Computed values

| Formula | Case | Theory | Remark | Bader charge on the attacked Zn atom [e] | net atomic charge of the leaving O from Bader analysis [e] | net Bader charge on the reacting molecule's N [e] | Bader charge on the transferred H atom [e] |
|---|---|---|---|---|---|---|---|
| amorphous InGaZnO4 | reaction Zn-O + NH3 → Zn-NH2 + H-O of one molecule with one Zn-O bond, at one 1.97 Å bond picked as typical, with the attacked Zn bonded to 5 O, and the leaving O to 1 Ga, 1 Zn and 1 In at angles of 99° and 126° to the bond, in the product | r²SCAN+rVV10 | a learned potential made the glass; other bonds change too; the attacked bond doesn't fully break | 1.33 | -1.29 | -1.38 | 0.61 |